compound  symmetry  case  functional  remark  result  experiment
Ag3 Au1 Zn1  Cm, #8  -  HSE12s  -  theoretical band gap 0.0 eV  -
Ga2AsSb  I-42d  -  GW (G0W0 from r2SCAN)  -  theoretical E_g (direct) 1.167 eV  GaAs0.5Sb0.5 (alloy, F-43m): band gap = 0.81 eV
Ir3 La1 Pt2  P6/mmm, #191  neutral V_La defect, supercell of 36 atoms  rev-vdW-DF2  -  DOS near E_F (about ±0.4 eV) 0.950 states/eV per atom  -
(11-20) Mg2 Ni1 Si1 surface  P63/mmc, #194  6.1-Å-thick slab  DFT (LDA)  doubtful: it includes the strain energy of another functional's geometry  surface energy σ 1.2 J/m2  -